Calculations on Na₂PdI₄ (space group #123) with r²SCAN+rVV10 yield a volume of 35.4 A^3/atom.